Simulation summary

transition-state theory on ωB97M(2)//PBE0-D3(BJ) gives the gas-phase reaction SiH2(NEt2)2 → Si(NEt2)2 + H2 (remark: not checked against measurements) a common logarithm of the unimolecular rate coefficient in the high-pressure limit (s⁻¹), 200 °C of -20.7, a common logarithm of the unimolecular rate coefficient in the high-pressure limit (s⁻¹), 300 °C of -14.8 and a common logarithm of the unimolecular rate coefficient in the high-pressure limit (s⁻¹), 400 °C of -10.6.